Computed values

Compound & Symmetry & Case & Theory & Remark & ΔE$_{f}$ [eV] \\
\hline
chalcopyrite CuTlS$_{2}$ & - & neutral Tl$_{\mathrm{S}}$, 32-atom cell, chemical potentials of the pure elements & hybrid DFT (HSE06) & doubtful: it includes the strain energy of another functional's geometry & 1.25 \\
trigonal Sn$_{2}$GeS$_{3}$Se$_{3}$ & P3m1 & neutral Ge$_{\mathrm{Sn}}$ (site 2 of 2), 36-atom cell, chemical potentials of the pure elements & MS-PBEl & doubtful: it includes the strain energy of another functional's geometry & 0.55 \\
orthorhombic Fe$_{3}$Co$_{2}$Pd$_{4}$Ni$_{3}$ & Pmm2 & neutral V$_{\mathrm{Pd}}$ (site 2 of 4), 48-atom cell, chemical potentials of the pure elements & DFT (r2SCAN) & - & 1.96 \\
triclinic Y$_{2}$Nb$_{2}$C$_{3}$ & P$\bar{1}$ & neutral N$_{\mathrm{i}}$, 35-atom cell, chemical potentials of the pure elements & r2SCAN+D3(BJ) & - & -2.84 \\
tetragonal YFeSi & P4/nmm & neutral V$_{\mathrm{Fe}}$, 24-atom cell, chemical potentials of the pure elements & WC & doubtful: it includes the strain energy of another functional's geometry & 1.33 \\
orthorhombic Ti$_{3}$Pd$_{5}$ & Ibam & neutral V$_{\mathrm{Ti}}$ (next to 10 Pd and 2 Ti), Pd-rich environment, 32 atoms per supercell & DFT (PBEsol) & doubtful: it relaxed to a cell whose proportions differ from the given one's by over 8% & 0.97 \\
monoclinic Mg$_{5}$Ag$_{6}$Al & C2/m & neutral Al$_{\mathrm{Ag}}$ (next to 6 Ag, 1 Al and 7 Mg), 24-atom cell, chemical potentials of the pure elements & DFT (LDA) & doubtful: it includes the strain energy of another functional's geometry & 0.73 \\
RhAu2Bi4 & C2/m & neutral Bi-on-Rh antisite, 28-atom cell, from the pure elements & optB88-vdW & doubtful: it includes the strain energy of another functional's geometry & 2.22 \\
tetragonal ZrMnGa$_{5}$ & P4/mmm & neutral Zr$_{\mathrm{Ga}}$ (11-fold site), 28-atom cell, chemical potentials of the pure elements & MACE-MPA-0 (machine-learned potential) & - & 0.22 \\
monoclinic Ga$_{2}$Al$_{2}$P$_{3}$As & C2 & neutral V$_{\mathrm{Ga}}$, 32-atom cell, chemical potentials of the pure elements & DFT (PBEsol) & - & 4.20 \\
trigonal CdZn$_{5}$S$_{4}$Te$_{2}$ & P3m1 & neutral V$_{\mathrm{S}}$ (site 2 of 4), 36-atom cell, chemical potentials of the pure elements & DFT (PBEsol) & - & 3.57 \\
trigonal YAlSi & P31m & neutral V$_{\mathrm{Y}}$, 54-atom cell, chemical potentials of the pure elements & hybrid DFT (HSE06) & doubtful: it includes the strain energy of another functional's geometry & 3.01 \\
orthorhombic CaH$_{2}$F$_{4}$ & Fddd & neutral V$_{\mathrm{F}}$, 28-atom cell, chemical potentials of the pure elements & WC & - & 6.65 \\
monoclinic Ga$_{6}$N$_{3}$P$_{2}$As & Pm & neutral V$_{\mathrm{Ga}}$ (site 4 of 6), 24-atom cell, chemical potentials of the pure elements & PET-OMAD-S (machine-learned potential) & - & 2.78 \\
SrPdP & P-6m2 & neutral Sr vacancy, 24-atom cell, from the pure elements & SCAN+rVV10 & doubtful: it includes the strain energy of another functional's geometry & 4.53 \\
trigonal Mg$_{3}$RhAl$_{3}$Si$_{2}$ & P31m & neutral B$_{\mathrm{i}}$, 54-atom cell, chemical potentials of the pure elements & BEEF-vdW & doubtful: it includes the strain energy of another functional's geometry & 0.98 \\
tetragonal Y$_{2}$Ru$_{3}$RhSi$_{4}$ & P$\bar{4}$m2 & neutral Rh$_{\mathrm{Ru}}$ (site 3 of 3), 30-atom cell, chemical potentials of the pure elements & DFT (PBEsol) & - & -0.54 \\
Pt5Ag & P4/mmm & neutral Pt vacancy (site 1 of 3), 24-atom cell, Pt-rich & r2SCAN+SOC & doubtful: it includes the strain energy of another functional's geometry & 0.55 \\
orthorhombic Sr$_{2}$LaNbN$_{4}$ & Pmn2$_{1}$ & neutral V$_{\mathrm{N}}$ (site 2 of 3), 32-atom cell, chemical potentials of the pure elements & DFT (PBEsol) & - & 3.26 \\
orthorhombic KNa$_{2}$P & Pmmn & neutral F$_{\mathrm{i}}$, 32-atom cell, chemical potentials of the pure elements & optB88-vdW & doubtful: it includes the strain energy of another functional's geometry & -4.73 \\
hexagonal ScZn$_{2}$ & P$\bar{6}$2m & neutral V$_{\mathrm{Zn}}$ (next to 3 Sc and 6 Zn), Sc-rich environment, 27 atoms per supercell & hybrid DFT (HSE06) & doubtful: it includes the strain energy of another functional's geometry & 0.52 \\
Ti2VSi6 & C222 & neutral Ti vacancy, 36-atom cell, from the pure elements & SevenNet-l3i5 (machine-learned potential) & - & 3.20 \\
PbFe2P4O14 & P-1 & neutral Pb-on-Fe antisite (site 2 of 2), 42-atom cell, from the pure elements & hybrid DFT (HSE06) & not the ground state & 3.86 \\
hexagonal trinickel carbide & P6$_{3}$22 & neutral C$_{\mathrm{i}}$, Ni-rich environment, 24 atoms per supercell & MACE-MPA-0 (machine-learned potential) & - & 1.20 \\